Calculations on a sheet of calcium manganese bromide (Ca2MnBr6) with PBEsol yield an E_vac − E_CBM of 4.26 eV.
Calculations on a sheet of WSeTe [Pmmn] (2L) with HISS yield an E_vac − E_CBM of 3.66 eV.
With TASK, we obtain for a (010) slab of barium gallium tin antimonide (BaGaSnSb3) [P21/m] (d_slab = 4.5 Å) an E_vac − E_CBM of 2.71 eV.
With HLE17, we obtain for Te substituting for Se (site 1 of 2) in a sheet of Ge4SSe3 (8.33% Te) an E_vac − E_CBM of 4.13 eV.
With WC, we obtain for the (10-10) surface of Rb2AgCoCl6 [P-3m1] (5.9 Å film) an E_vac − E_CBM of 3.81 eV.
Calculations on a (100) slab of PbB2Se4 [I422] (d_slab = 7.4 Å) with r²SCAN yield an E_vac − E_CBM of 3.86 eV.
With HSE06, we obtain for a (010) slab of Mg3SSe2 [Cc] (d_slab = 18.6 Å) an E_vac − E_CBM of 2.98 eV.
Calculations on a (100) slab of lead tin selenide (Pb3SnSe4) [I4/mmm] (d_slab = 6.1 Å) with HSE06 yield an E_vac − E_CBM of 2.88 eV.